DFT results

CeSc2In9(BO3)12 (P312) by r2SCAN => volume per atom 10.7 A^3/atom
ordered Ba0.25Sr0.75Ni (P3m1, #156) by r2SCAN => volume per atom 29.6 A^3/atom
AgAu7(SeO3)8 (P-1, #2) by optB86b-vdW => calculated density 6.65 g/cm³, energy relative to competing phases 45 meV/atom
PbS (Pnma, #62), (1 0 0)-oriented surface by r2SCAN+rVV10 => E_vac − E_VBM 4.67 eV; vs measured: PbS (Fm-3m): ionisation energy = 5 eV (photoemission threshold)
CsTa28Nb16Sb8 (P4/mmm, #123) by r2SCAN => formation energy -0.09 eV atom⁻¹
chalcopyrite-type LiPN2 by r2SCAN+rVV10 => rigidity modulus 107 GPa, Young modulus 258 GPa
LaNi2Zn5 (Immm) by r2SCAN => volume per atom 16.2 A^3/atom
Li2CdSiSe4 (Pmn21, #31) by r2SCAN => calculated density 4.06 g/cm³, energy relative to competing phases -19 meV/atom, crystal binding energy relative to isolated atoms 3.35 eV atom⁻¹